Calculated properties

## monoclinic Cu2InSi(001) surface (space group #11), slab thickness = 12.5 Å
r2SCAN meta-GGA results
mean nearest-neighbour (NN) spacing: 2.460 Å
slab thickness d between the centres of the outermost atoms: 11.05 Å
minimum interatomic distance: 2.373 Å

## Ti2MoGe2 (space group P4/mbm)
SevenNet-0 (machine-learned potential) results
B_0: 150 GPa

## Pd2Te2SeS (space group P3m1), sheet, 1 layer
HSE06+D3(BJ) results
remark: doubtful
vacuum work function: 6.16 eV

## hexagonal YCuSi (space group #194), Y_i^{0} center, pure-element reservoirs, 24-atom supercell
HSE06 hybrid DFT results
remark: doubtful: it includes the strain energy of another functional's geometry
formation enthalpy: 3.69 eV

## monoclinic NbSn2S4Se2 (space group #12), two-dimensional crystal, thickness 1 layer
r2SCAN meta-GGA results
vacuum work function: 5.62 eV

## tetragonal NbRu3Al2 (space group #123), Zn_Al center, substitution level 1/8
r2SCAN meta-GGA results
lattice parameter a: 3.078 Å
lattice parameter c: 8.995 Å
average distance from the dopant site to its 14 nearest neighbors: 2.807 Å
volumetric strain based on volume per atom: 0.017 %

## AgZnVO4, film with its surfaces parallel to the (100) planes, approx. thickness 8 Å, Se instead of the outermost O
HISS results
electron affinity (EA): 3.69 eV

## rhombohedral Ca2Mg3Ga (space group #166), Ga_Mg^{0} center, pure-element reservoirs, 24-atom supercell
DFT-LDA results
remark: doubtful: it includes the strain energy of another functional's geometry
formation enthalpy: -0.42 eV

## monoclinic PbCd5S2Se4 (space group #8), v_Cd^{0} center (site 2 of 5), pure-element reservoirs, 36-atom supercell
r²SCAN+rVV10 results
remark: doubtful: it includes the strain energy of another functional's geometry
formation enthalpy: 2.25 eV

## Sr5Au2Sn5 (space group C2/m), neutral Sr vacancy (next to 1 Au, 8 Sn and 5 Sr), 36-atom cell, from the pure elements
PET-OMAD-S (machine-learned potential) results
formation enthalpy: 2.03 eV

## MgNi2O5 (space group C2221)
r2SCAN meta-GGA results
lattice parameter a: 3.693 Å
b-axis lattice constant: 10.58 Å
lattice parameter c: 10.31 Å

## trigonal ZrPt2S2Te4 (space group #156), P_S center (site 2 of 2), substitution level 1/8
OFR2 results
near-Fermi-level density of states (DOS, window half-width ≈ 0.4 eV): 0.308 states/eV per atom